WSi2, step along [1-10] on the (110) surface, C11b structure, unreconstructed, one layer high, from the vicinal (1 1 -1) surface with terraces 7.8 Å wide, third lowest-energy edge termination in PBEsol at midway chemical potentials, whose least coordinated atom is W with 5 neighbours, with 1 fewer Si atom per period than the crystal and its terraces would have, for the W atom with 5 neighbours within 3.13 Å by DFT (PBEsol) → atomic shift from the bulk-truncated position perpendicular to the vicinal plane (positive toward the vacuum) -0.17 angstrom, mean bond strain with respect to the bulk crystal -4.0 %, mean energy of the filled d states (E<sub>F</sub> set to zero) -2.05 eV
Ru in P6<sub>3</sub>/mmc, freestanding 0.64-nm-thick (0001)-oriented thin film, 3 atomic layers, with 7.9 H atoms/nm² adsorbed in an ordered layer on the top face, 300 K, current along [11-20] by PBEsol on rescaled r²SCAN geometries (remark: not checked against measurements) → ballistic-limit G/W (chemical potential shift Δμ = -0.2 eV) 10.7 G₀/nm, ballistic-limit G/W (chemical potential shift Δμ = -0.1 eV) 11.3 G₀/nm, ballistic-limit G/W (chemical potential shift Δμ = +0.1 eV) 12.2 G₀/nm, ballistic-limit G/W (chemical potential shift Δμ = +0.2 eV) 12.8 G₀/nm
the gas-phase dissociation TaOCl3⁺ → TaOCl2⁺ + Cl by ωB97M-V//ωB97X-D3(BJ) (remark: not checked against measurements) → D(0 K) 2.20 eV
wz-AlN with a cation-site Sb concentration of 33.3%, stress-free, one quasi-random Al32Sb16N48 cell by r²SCAN+rVV10 (remark: this method missed its lab check; the gap is narrow, which makes responses unsure) → high-frequency dielectric constant perpendicular to the c axis 9.31, high-frequency dielectric constant parallel to the c axis 8.33
homogeneous gas reaction in which RhCl(CO) oxidatively adds CH<sub>4</sub> to afford RhH(CH<sub>3</sub>)Cl(CO) by r²SCAN-D4//ωB97X-D3(BJ) (remark: the same calculation in ωB97M-V missed its lab check on activation energies) → activation enthalpy at 298 K relative to the separated reactants on the singlet surface -26.7 kJ/mol
dehydrated surface of amorphous SiO<sub>2</sub> bearing strained, exposed Si centers and 1.4 free OH groups per square nanometer, reaction O-H* + Hf(NEtMe)4 → O-Hf(NEtMe)3* + HNEtMe (Hf(NEtMe)4 = tetrakis(ethylmethylamido)hafnium), 1.45 nm² cell by HSE06-D3(BJ)//r²SCAN+rVV10 (remark: not checked against measurements; one patch of a glass that a learned potential made; the path is probably at a poor site; the slab has a lower form) → adsorbed-product state energy with respect to the isolated reactants -2.37 eV, ΔE<sub>r</sub> for non-interacting reactants going to non-interacting products -1.89 eV, desorption energy E<sub>des</sub> of the gas-phase product 0.48 eV
monolayer h-BN, etch step ClF3(g) → ClF2 (near the surface, with no covalent bond to it) + F (on 1 B), where the ClF2 is held as an anion (ClF3 breaking its Cl-F bond), 1.35 nm² cell by rev-vdW-DF2//r²SCAN+rVV10 (remark: not checked against measurements) → pre-reaction adsorption energy (negative = favorable) -0.44 eV, product energy minus the sum of the isolated reactant energies -0.25 eV
wz-GaN with a cation-site Gd concentration of 8.33%, (0001) film at -3% biaxial strain, one quasi-random Ga44Gd4N48 cell by r²SCAN+rVV10 (remark: not checked against measurements) → lattice parameter a 3.138 angstrom, cell parameter c 5.323 angstrom
electron-impact ion-pair formation from gas-phase SbCl<sub>2</sub>(NCO) giving SbCl(NCO)⁺ and Cl⁻ by B2GP-PLYP-D3(BJ)//ωB97X-D3(BJ) (remark: not checked against measurements) → thermochemical threshold at 0 K 7.94 eV
tetragonal (P42/nmc) ZrO2 with Al on 6.25% of the cation sites and W on 3.12% of the cation sites, stress-free, one quasi-random Zr29Al2WO64 cell by DFT (LDA) (remark: not checked against measurements; the tetragonal cell is distorted, and is tetragonal only on average) → ε<sub>∞</sub> (mean) 5.47
SiH3OC(CH3)(CHC(CH3)(O)) adsorbed on Si-terminated MnP-type RhSi(011) (axes b < a < c) by optB88-vdW//rev-vdW-DF2 (remark: the same calculation in rev-vdW-DF2 missed its lab check on binding energies; a lower, chelated state may have been missed) → harmonic ΔG<sub>ads</sub> at 200 °C, 10 Pa -0.60 eV, harmonic ΔG<sub>ads</sub> at 300 °C, 10 Pa -0.29 eV, harmonic ΔG<sub>ads</sub> at 400 °C, 10 Pa 0.01 eV
a 4-atom Nb cluster on monolayer MoS2, unreacted with the surface by r²SCAN+rVV10 (remark: this method missed its lab check; rests on an intact structure that is metastable against reacting with the surface) → energy of the heaped or upright form less the flat-lying form -0.81 eV
otherwise clean silicon(001)-2×1 with one gallium atom in the nearest like top site not bonded to the site, reaction H* + H* → H2(g) (recombinative desorption) at the two atoms of one dimer (Si-H and Si-H), 2.36 nm² cell by r²SCAN+rVV10 (remark: this method missed its lab check on barriers) → activation energy 2.57 eV, activation energy of the reverse reaction starting from the adsorbed products 0.52 eV
the gas-phase reaction SiCl(CH3)3 + SiH3OSiOSiH3 → Si(CH3)3(SiCl(OSiH3)2), second reactant: a molecular model of a twofold Si, which is a silylene; surface modeled: silica by transition-state theory with Eckart tunneling on PW6B95-D3(BJ)//ωB97X-D3(BJ) (remark: not checked against measurements) → log10 k<sub>HPL</sub> at 100 °C (k in cm³/molecule/s) -23.6, log10 k<sub>HPL</sub> at 200 °C (k in cm³/molecule/s) -21.9, log10 k<sub>HPL</sub> at 300 °C (k in cm³/molecule/s) -20.8, log10 k<sub>HPL</sub> at 400 °C (k in cm³/molecule/s) -20.0
an O vacancy in amorphous In-Ga oxide (In:Ga = 1:5), 180-atom sample no. 8, Fermi level at the conduction band minimum, against ½O2 by hybrid DFT (HSE06) (remark: a learned potential made the glass; not checked against measurements) → sum of the lowest formation energy and the long-range migration barrier, charge +2 4.17 eV
NH<sub>2</sub> on the TiN(111) surface passivated by a complete layer of NH where the next N layer would be, coverage 1.08 per nm², reacted: NH3 (with H from the surface, unbound) by vdW-DF2 (remark: not checked against measurements; an idealized termination; other products may be lower) → E<sub>ads</sub> for reactive adsorption from the gas phase (negative if exothermic) -2.29 eV
glassy Ga<sub>2</sub>O<sub>3</sub>, O atom (bonded to 3 Ga; 3.17 Å from the defect) at interstitial H (charge -1; as a hydroxyl; nearest metals Ga at 2.5 Å, Ga at 2.5 Å, Ga at 2.6 Å, Ga at 2.7 Å and Ga at 2.7 Å) by HSE06 on r²SCAN geometries (remark: such values missed their lab check; a learned potential made the glass; metals trap two of the electrons, and in HSE06 such forms are almost never as stable as charge +1; includes a lasting rearrangement of the glass) → C_Q(¹⁷O) 5.91 MHz
HfF<sub>4</sub>(100) with a single HfF<sub>4</sub> unit added, reaction HfCl3* + F* + SiCl4(g) → HfCl4* + SiFCl3(g) at the added Hf atom (originally bonded to 6 F), 1.52 nm² cell by HSE06-D3(BJ)//r²SCAN+rVV10 (remark: not checked against measurements; a state may be metastable) → ΔE of ligand uptake -0.15 eV
amorphous multicomponent oxide with In, Ga and Zn cations in a mole ratio of 2:2:1, O atom (neighbours Zn at 1.89 Å (which has 4 O), In at 2.05 Å (6 O), In at 2.12 Å (6 O)), defect-free, quenched sample 3, 1 eV broadening, energy scale calibrated to ZnO's measured peak by r²SCAN with a full core hole (remark: not checked against measurements; a learned potential made the glass) → X-ray absorption cross-section σ at O K-edge peak 1 of 3 1.06 Mb, O K-edge XAS peak cross-section (peak 2 of 3) 0.72 Mb, O K-edge XANES peak cross-section (peak 3 of 3) 0.52 Mb
otherwise H-terminated Si(110), reaction SiHCl3(g) → SiHCl2* + Cl* (dissociative adsorption) at two bonded surface atoms (bare Ge and bare Ge), 1.25 nm² cell by RPBE//r²SCAN+rVV10 (remark: r2SCAN+rVV10 missed its lab check on barriers) → activation barrier from the adsorbed state 0.65 eV, energy of the transition state above the separated reactants 0.88 eV, barrier for the reverse reaction 1.33 eV, energetic span of the reaction path (largest rise from any state to a later one) 0.88 eV
4H-SiC, phosphorus replacing silicon complexed with a hydrogen interstitial defect, 4H polytype, charge +1, spin 1/2, on the hexagonal site of Si, about C3v symmetry, nucleus: H with 1 C at 1.09 Å and 1 P at 1.75 Å, part of the defect, 1.75 Å from the atom with the most spin by PBEsol on HSE06 geometries (remark: this charge is never the stable one) → A<sub>iso</sub>(¹H) -1.21 MHz, axial component b of the ¹H hyperfine tensor (with A∥ = a + 2b) 11.7 MHz, Voronoi atomic spin population ρ 0.038 electrons
SiCl<sub>2</sub>N(CH<sub>3</sub>)<sub>2</sub>* → SiClN(CH<sub>3</sub>)<sub>2</sub>* + Cl* on Ni/Si-terminated NiSi(111) by harmonic transition-state theory on optB88-vdW//rev-vdW-DF2 (remark: the same calculation in rev-vdW-DF2 missed its lab check on barriers; the surface itself rearranges) → base-10 logarithm of the per-site reverse rate constant in s⁻¹ at 300 °C and unit coverages 0.8
acid hydrolysis of the Si–Cl bond in SiCl(OH)<sub>2</sub>-Cl by aqueous H<sub>3</sub>O⁺, 3 further explicit waters, etchant at 1 mol/L, associative path by ωB97M-V/SMD//B3LYP-D4 (remark: this method missed its lab check; probably too high, as the hydronium must stay beside the bond) → free energy of the pre-reaction complex with respect to the isolated reactants at 25 °C 31.7 kJ/mol, ΔG of TS1 for Si-O bond formation at 25 °C with respect to the separate reactants 66.5 kJ/mol, Gibbs free energy of the intermediate (adduct) relative to the separated reactants at 25 °C 58.6 kJ/mol, free energy of the second transition state (Si–Cl bond breaking and hydrogen transfer) with respect to the isolated reactants at 25 °C 61.6 kJ/mol, Gibbs free energy of the product complex relative to the separated reactants at 25 °C 27.4 kJ/mol
glassy InGaZnO<sub>4</sub>, In atom (bonded to 6 O; 3.95 Å from the defect) at an O vacancy holding one H (charge -1; as H on metal; the missing O was bonded to 2 Ga and 1 Zn; nearest metals Zn at 1.6 Å, Ga at 1.8 Å, Ga at 1.9 Å, Zn at 3.2 Å and In at 3.3 Å) by HSE06 on r²SCAN geometries (remark: such values missed their lab check, which had only other elements; a learned potential made the glass; it may ionize in a larger cell; metals trap two of the electrons, and in HSE06 such forms are almost never as stable as charge +1) → ¹¹⁵In NMR quadrupolar coupling parameter C_Q -227 MHz